* Ti4NbCN4 [R3m, rhombohedral], neutral Ti monovacancy (site 3 of 4), 40-atom supercell: HSE06 density of electronic states g(E) within roughly 0.4 eV on either side of the Fermi level 0.284 states/eV per atom
* ZrPd9Sb2 [P4/mmm], neutral Pd vacancy (site 4 of 4), 24-atom cell: LAK density of electronic states g(E) within roughly 0.4 eV on either side of the Fermi level 0.466 states/eV per atom
* Rh3Bi2S2 [R-3m, rhombohedral], neutral Rh monovacancy, 28-atom supercell: HSE06 density of electronic states g(E) within roughly 0.4 eV on either side of the Fermi level 0.384 states/eV per atom
* NbWSi2C4 [P3m1], B substituting for C (next to 1 Si and 3 W), 1 in 16: HSE06 density of electronic states g(E) within roughly 0.4 eV on either side of the Fermi level 0.243 states/eV per atom
* IrPt7 [Fm-3m]: HSE06 density of electronic states g(E) within roughly 0.4 eV on either side of the Fermi level 1.186 states/eV per atom
* Mg3RuPd2Ge3 [P-62m, hexagonal]: PBEsol density of electronic states g(E) within roughly 0.4 eV on either side of the Fermi level 0.432 states/eV per atom
* ScTaGa [P4/nmm, tetragonal]: LDA density of electronic states g(E) within roughly 0.4 eV on either side of the Fermi level 0.736 states/eV per atom
* YPdAu4 [R3m, rhombohedral], substitutional Cd on the Au site (6-fold site), doped with 25% cadmium: HSE06 density of electronic states g(E) within roughly 0.4 eV on either side of the Fermi level 0.355 states/eV per atom
* SrCa11 [P4/mmm, tetragonal], neutral Ca monovacancy (site 2 of 5), 24-atom supercell: PBEsol density of electronic states g(E) within roughly 0.4 eV on either side of the Fermi level 1.244 states/eV per atom
* NbW3CN3 [Cm, monoclinic], substitutional Sb on the W site (next to 1 C and 5 N), 1/9 substitution: r2SCAN density of electronic states g(E) within roughly 0.4 eV on either side of the Fermi level 0.340 states/eV per atom
* D019 Fe3Ge [P63/mmc], Ni substituting for Fe, 8.33% Ni: HSE06 density of electronic states g(E) within roughly 0.4 eV on either side of the Fermi level 0.334 states/eV per atom, spin polarisation in the vicinity of the Fermi level -24.97 %, M_tot per cell 32.27 μB, maximum local spin moment 3.104 μB
* Ta6Nb [R-3]: LDA density of electronic states g(E) within roughly 0.4 eV on either side of the Fermi level 1.364 states/eV per atom
* Sc2Co3Al [R-3m, rhombohedral], neutral B at an interstitial site, 24-atom supercell: r2SCAN (remark: doubtful: a missing or small moment may come from starting with too little spin, or none) density of electronic states g(E) within roughly 0.4 eV on either side of the Fermi level 0.868 states/eV per atom
* V6CrGe [Pm-3, cubic]: TPSS density of electronic states g(E) within roughly 0.4 eV on either side of the Fermi level 0.944 states/eV per atom
* ZrGe [Pnma], Ta substituting for Zr, 1 in 16: AM05 (remark: doubtful: the average over energy may be far from the value at the Fermi level itself, and can even change the other way) density of electronic states g(E) within roughly 0.4 eV on either side of the Fermi level 0.332 states/eV per atom
* Cr2GaC MAX phase [P6_3/mmc, hexagonal], substitutional W on the Cr site, 1/16 substitution: r2SCAN density of electronic states g(E) within roughly 0.4 eV on either side of the Fermi level 0.784 states/eV per atom
* ScRhCoSi2 [I-4m2], neutral Rh-on-Co antisite, 25-atom cell: MS-B86bl density of electronic states g(E) within roughly 0.4 eV on either side of the Fermi level 0.405 states/eV per atom
* Hf2Ta2V3C7 [R3m], N substituting for C (site 5 of 7), 4.76% N: HSE06 (remark: doubtful: the cells may differ in a second way, such as a distortion that only some of them made, so their differences needn't come from the stated change) density of electronic states g(E) within roughly 0.4 eV on either side of the Fermi level 0.216 states/eV per atom
* Si5C3 [P3m1, trigonal], neutral Si monovacancy (site 3 of 5), 32-atom supercell: SCAN density of electronic states g(E) within roughly 0.4 eV on either side of the Fermi level 0.100 states/eV per atom
* Zr3Pd4Sb4 [P1, triclinic]: PBEsol density of electronic states g(E) within roughly 0.4 eV on either side of the Fermi level 0.363 states/eV per atom
* La2Cu2O5 [Pbam, orthorhombic], substitutional Zr on the Cu site, 1/8 substitution: r2SCAN+SOC density of electronic states g(E) within roughly 0.4 eV on either side of the Fermi level 0.205 states/eV per atom
* Ti4CuAl [P4/mmm, tetragonal], neutral Al antisite on the Cu site, 24-atom supercell: LDA density of electronic states g(E) within roughly 0.4 eV on either side of the Fermi level 0.974 states/eV per atom
* NbPd6Cu [P4/mmm, tetragonal]: r2SCAN+D3(BJ) density of electronic states g(E) within roughly 0.4 eV on either side of the Fermi level 0.694 states/eV per atom
* ZrNb2MoS8 [Imm2, orthorhombic], neutral S monovacancy (site 4 of 4), 24-atom supercell: rVV10 density of electronic states g(E) within roughly 0.4 eV on either side of the Fermi level 0.595 states/eV per atom, spin polarisation in the vicinity of the Fermi level -0.69 %, maximum local spin moment 0.091 μB
* V2W [I4/mmm, tetragonal]: r2SCAN-L density of electronic states g(E) within roughly 0.4 eV on either side of the Fermi level 1.227 states/eV per atom
* Ta2CrC3 [P-3m1, trigonal], substitutional Cu on the Cr site, 1/8 substitution: PBEsol density of electronic states g(E) within roughly 0.4 eV on either side of the Fermi level 0.457 states/eV per atom, spin polarisation in the vicinity of the Fermi level 22.21 %, M_tot per cell 10.33 μB, maximum local spin moment 1.532 μB
* YScCr2O8 [I-4m2, tetragonal]: PBEsol density of electronic states g(E) within roughly 0.4 eV on either side of the Fermi level 0.412 states/eV per atom, spin polarisation in the vicinity of the Fermi level 90.62 %, GH 49.37 GPa, VRH Young's modulus 132.9 GPa, single-crystal elastic constant C11 225.8 GPa, single-crystal elastic constant C12 77.18 GPa
* CoPt9Cu2 [P4/mmm], neutral Pt vacancy (site 3 of 4), 48-atom cell: PBEsol density of electronic states g(E) within roughly 0.4 eV on either side of the Fermi level 1.038 states/eV per atom, spin polarisation in the vicinity of the Fermi level -20.30 %, M_tot per cell 10.67 μB, maximum local spin moment 1.975 μB
* MgTaRuCo [F-43m, cubic], neutral Ta monovacancy, 32-atom supercell: PBEsol density of electronic states g(E) within roughly 0.4 eV on either side of the Fermi level 0.608 states/eV per atom
* 2H-NbSe2, substitutional Cl on the Se site, 1/16 substitution: rVV10 (remark: doubtful: the cells may differ in a second way, such as a distortion that only some of them made, so their differences needn't come from the stated change) density of electronic states g(E) within roughly 0.4 eV on either side of the Fermi level 0.672 states/eV per atom
* Ta2GaC MAX phase [P6_3/mmc, hexagonal], substitutional Bi on the Ga site, 1/8 substitution: HSE06 density of electronic states g(E) within roughly 0.4 eV on either side of the Fermi level 0.320 states/eV per atom
* Fe5CoPt2 [I4/mmm, tetragonal]: r2SCAN density of electronic states g(E) within roughly 0.4 eV on either side of the Fermi level 0.790 states/eV per atom, spin polarisation in the vicinity of the Fermi level -67.23 %, maximum local spin moment 2.980 μB